Computed values

cubic germanium (Ge) (space group Fd$\bar{3}$m, cubic), hafnium impurity on a germanium site at a pure-edge Lomer dislocation, Burgers vector 1/2⟨110⟩, line along ⟨110⟩, glide plane (001), core structure: 5/7 ring, one defect per 16.1 Å of line; r²SCAN (remark: this method missed its lab check in Si; may be much too strong, as the cell's other dislocations add to the shear; the clean dislocation would itself be charged; the crystal between the cell's cores is strongly sheared); defect–dislocation interaction energy at defect charge q = 0, with attraction counted as positive: 1.27 eV
cubic gallium arsenide (GaAs) (space group F$\bar{4}$3m, cubic), Ni_Ga substitutional defect at a 90° Shockley partial with As core, Burgers vector 1/6⟨112⟩, line along ⟨110⟩, glide plane (111), core structure: glide set, with the double-period reconstruction, one defect per 16.0 Å of line; dielectric-dependent r2SCAN hybrid on r2SCAN geometries (remark: the same calculation in r2SCAN missed its lab check in Si; includes the potential of a charged line, which depends on the cell); defect–dislocation interaction energy at E$_{F}$ = E$_{g}$/2 above the VBM, attraction counted as positive, charge -2 at the core and -1 in bulk: 0.80 eV
cubic gallium phosphide (GaP) (space group F$\bar{4}$3m, cubic), silicon on the gallium sublattice at the Ga-core 30° Shockley partial dislocation, Burgers vector 1/6⟨112⟩, line along ⟨110⟩, glide plane (111), core structure: glide set, with its core atoms paired along the line, one defect per 15.4 Å of line; r²SCAN (remark: this method missed its lab check in Si; includes the potential of a charged line, which depends on the cell); dislocation binding energy for a Fermi level 0.42 eV above the valence band maximum, positive if attractive: 0.68 eV; dislocation binding energy for a Fermi level 1.47 eV above the valence band maximum, positive if attractive: 0.68 eV
hexagonal silicon carbide (SiC) (space group P6$_{3}$mc, hexagonal), interstitial lithium at the basal 90° Shockley partial with an carbon core, 4H polytype, Burgers vector 1/3⟨1-100⟩, line along ⟨11-20⟩, glide plane (0001), core structure: glide set, with the double-period reconstruction, one defect per 12.3 Å of line; HSE06 on r2SCAN geometries (remark: the same calculation in r2SCAN missed its lab check in Si); dislocation binding energy for a Fermi level 0.49 eV above the valence band maximum, positive if attractive: 0.86 eV; dislocation binding energy for a Fermi level 2.91 eV above the valence band maximum, positive if attractive: 1.47 eV
cubic silicon (Si) (space group Fd$\bar{3}$m, cubic), Na interstitial at the 90° Shockley partial dislocation, Burgers vector 1/6⟨112⟩, line along ⟨110⟩, glide plane (111), core structure: glide set, with the double-period reconstruction, one defect per 15.4 Å of line; r²SCAN (remark: this method missed its lab check); dislocation binding energy for a Fermi level 0.07 eV above the valence band maximum, positive if attractive: 1.33 eV; dislocation binding energy for a Fermi level 0.59 eV above the valence band maximum, positive if attractive: 1.33 eV
hexagonal gallium nitride (GaN) (space group P6$_{3}$mc, hexagonal), Cu_Ga at an a-type edge threading dislocation, Burgers vector 1/3⟨11-20⟩, line along [0001], glide plane (1-100), core structure: 5/7 ring, one defect per 10.4 Å of line; HSE06 on r2SCAN geometries (remark: the same calculation in r2SCAN missed its lab check in Si); dislocation binding energy for a Fermi level 1.6 eV above the valence band maximum, positive if attractive: 2.60 eV; dislocation binding energy for a Fermi level 2.8 eV above the valence band maximum, positive if attractive: 1.38 eV
cubic indium phosphide (InP) (space group F$\bar{4}$3m, cubic), Si_In at the In core of the perfect 60° dislocation, Burgers vector 1/2⟨110⟩, line along ⟨110⟩, glide plane (111), core structure: glide set, with a 5/7 ring and a single period, one defect per 16.7 Å of line; HSE06 on r2SCAN geometries (remark: the same calculation in r2SCAN missed its lab check in Si; includes the potential of a charged line, which depends on the cell); defect–dislocation interaction energy at defect charge q = +1, with attraction counted as positive: 0.65 eV
cubic aluminum arsenide (AlAs) (space group F$\bar{4}$3m, cubic), sulfur on the arsenic sublattice at the As-core 30° Shockley partial dislocation, Burgers vector 1/6⟨112⟩, line along ⟨110⟩, glide plane (111), core structure: glide set, with its core atoms paired along the line, one defect per 16.1 Å of line; HSE06 on r2SCAN geometries (remark: the same calculation in r2SCAN missed its lab check in Si; includes the potential of a charged line, which depends on the cell); defect–dislocation interaction energy at E$_{F}$ = E$_{g}$/2 above the VBM, attraction counted as positive, charge -1 at the core and +1 in bulk: 0.95 eV; defect–dislocation interaction energy at defect charge q = +1, with attraction counted as positive: 0.10 eV
cubic gallium antimonide (GaSb) (space group F$\bar{4}$3m, cubic), boron on the gallium sublattice at the Ga-core 30° Shockley partial dislocation, Burgers vector 1/6⟨112⟩, line along ⟨110⟩, glide plane (111), core structure: glide set, with its core atoms paired along the line, one defect per 17.3 Å of line; r²SCAN (remark: this method missed its lab check in Si); defect–dislocation interaction energy at defect charge q = 0, with attraction counted as positive: 0.34 eV